methyl-terminated amorphous SiO₂ with residual OH (2.8 Si-CH₃ and 1.4 OH per nm²), a model of SiOCH, tricarbonyl(trimethylenemethane)ruthenium adsorbed on a full inhibitor layer of butyltrihydroxysilane (bound by Si(nBu)(OH)3 → SiC4H11O3* + H*; 2.8 per nm²), less one molecule per cell,, at a gas pressure of 10 Pa, in a 1.45 nm² simulation cell
functional: transition-state theory on HSE06-D3(BJ)//r2SCAN+rVV10
remark: not checked against measurements; one patch of a glass that a learned potential made; the slab may have a lower form; with estimated vibrations
common logarithm of the fraction of sites occupied by the intact molecule at equilibrium at 250 °C, disregarding reactions: -6.7